DFT results

An In atom (bonded to 5 O; 2.52 Å from the defect) at interstitial H (charge -1; as a hydroxyl; nearest metals Zn at 2.4 Å, Zn at 2.5 Å, In at 2.5 Å, In at 2.9 Å and In at 3.3 Å) in amorphous 5:1:3 indium-gallium-zinc oxide was studied in HSE06 on r2SCAN geometries (remark: such values missed their lab check, which had only other elements; a learned potential made the glass; it may ionize in a larger cell; metals trap two of the electrons, and in HSE06 such forms are almost never as stable as charge +1; includes a lasting rearrangement of the glass), where its ¹¹⁵In C_Q equals 276 MHz.

Within r2SCAN, an In atom (bonded to 5 O; 2.97 Å from the defect) at an O vacancy (charge 0; the missing O was bonded to 1 In, 1 Ga and 1 Zn; nearest metals Ga at 1.6 Å, Zn at 1.7 Å, In at 2.3 Å, In at 3.0 Å and Zn at 3.1 Å) in amorphous 4:2:3 indium-gallium-zinc oxide (remark: such values missed their lab check, which had only other elements; a learned potential made the glass; the sign means little, as η is near 1) is found to have a ¹¹⁵In C_Q of -294 MHz and a η (EFG) of 0.95.

An In atom (bonded to 5 O; 3.13 Å from the defect) at an O vacancy (charge 0; the missing O was bonded to 2 In and 1 Ga; nearest metals Ga at 1.8 Å, In at 2.1 Å, In at 2.6 Å, In at 3.1 Å and In at 3.2 Å) in amorphous 10:1:1 indium-gallium-zinc oxide was studied in LAK on r2SCAN geometries (remark: such values missed their lab check, which had only other elements; a learned potential made the glass; it may ionize in a larger cell), where its ¹¹⁵In C_Q equals -90 MHz.

An In atom (neighbours O at 2.09, 2.12, 2.19, 2.21, 2.26 and 2.31 Å; nearest metal In at 3.16 Å; 2.73 Å from the defect) at interstitial H (charge +1; as a hydroxyl; nearest metals In at 2.5 Å, Ga at 2.6 Å, In at 2.7 Å, In at 2.7 Å and In at 2.8 Å) in amorphous In-Ga-Zn oxide (In:Ga:Zn = 3:1:1) was studied in r2SCAN (remark: such values missed their lab check, which had only other elements; a learned potential made the glass), where its ¹¹⁵In C_Q equals 185 MHz and its η (EFG) equals 0.64.

Within LAK on r2SCAN geometries, an In atom (bonded to 6 O at 2.13 to 2.30 Å) in amorphous 4:1:1 indium-gallium-zinc oxide (sample 2, generated by quenching, no defect introduced) (remark: such values missed their lab check, which had only other elements; a learned potential made the glass) is found to have a ¹¹⁵In C_Q of 158 MHz.

Within HSE06 on r2SCAN geometries, an In atom (bonded to 6 O; to 5 O without the defect; 2.57 Å from the defect) at interstitial H (charge -1; as a hydroxyl; nearest metals Ga at 2.4 Å, In at 2.6 Å, In at 2.7 Å, In at 3.2 Å and In at 3.2 Å) in amorphous 2:2:1 indium-gallium-zinc oxide (remark: such values missed their lab check, which had only other elements; a learned potential made the glass; metals trap two of the electrons, and in HSE06 such forms are almost never as stable as charge +1; includes a lasting rearrangement of the glass) is found to have a ¹¹⁵In C_Q of 261 MHz.

An In atom (bonded to 5 O; 2.95 Å from the defect) at interstitial H (charge +1; as a hydroxyl; nearest metals Zn at 2.4 Å, In at 2.6 Å, Zn at 2.6 Å, Zn at 2.8 Å and In at 2.9 Å) in amorphous InGaZnO4 of low density (5.24 g/cm³) was studied in HSE06 on r2SCAN geometries (remark: such values missed their lab check, which had only other elements; a learned potential made the glass), where its ¹¹⁵In C_Q equals 130 MHz.

An In atom (bonded to 6 O at 2.07 to 2.41 Å) in amorphous 2:1:1 indium-gallium-zinc oxide (sample 5, generated by quenching, no defect introduced) was studied in r2SCAN (remark: such values missed their lab check, which had only other elements; a learned potential made the glass), where its ¹¹⁵In C_Q equals 280 MHz and its η (EFG) equals 0.39.

Within HSE06 on r2SCAN geometries, an In atom (bonded to 6 O; 3.39 Å from the defect) at an O vacancy (charge 0; the missing O was bonded to 1 In, 1 Ga and 1 Zn; nearest metals Zn at 1.7 Å, In at 1.8 Å, Ga at 2.4 Å, Zn at 2.9 Å and In at 3.2 Å) in amorphous 2:1:2 indium-gallium-zinc oxide (remark: such values missed their lab check, which had only other elements; a learned potential made the glass) is found to have a ¹¹⁵In C_Q of -204 MHz.

Within LAK on r2SCAN geometries, an In atom (bonded to 5 O; 2.10 Å from the defect) at an O vacancy (charge +2; the missing O was bonded to 2 In and 1 Zn; nearest metals In at 2.0 Å, In at 2.1 Å, Zn at 2.8 Å, Zn at 3.3 Å and Zn at 3.5 Å) in amorphous In-Zn oxide (In:Zn = 1:1) (remark: such values missed their lab check, which had only other elements; a learned potential made the glass; the sign means little, as η is near 1) is found to have a ¹¹⁵In C_Q of 207 MHz.

Within LAK on r2SCAN geometries, an In atom (bonded to 5 O at 2.06 to 2.31 Å) in amorphous 3:1:2 indium-gallium-zinc oxide (sample 5, generated by quenching, no defect introduced) (remark: such values missed their lab check, which had only other elements; a learned potential made the glass; the sign means little, as η is near 1) is found to have a ¹¹⁵In C_Q of 120 MHz.

Within LAK on r2SCAN geometries, an In atom (bonded to 7 O; to 6 O without the defect; 3.15 Å from the defect) at an O vacancy holding one H (charge +1; as H on metal; the missing O was bonded to 2 In and 2 Ga; nearest metals In at 2.2 Å, Ga at 2.4 Å, Ga at 2.4 Å, In at 2.8 Å and Ga at 3.4 Å) in amorphous In-Ga oxide (In:Ga = 1:1) (remark: such values missed their lab check, which had only other elements; a learned potential made the glass) is found to have a ¹¹⁵In C_Q of -227 MHz.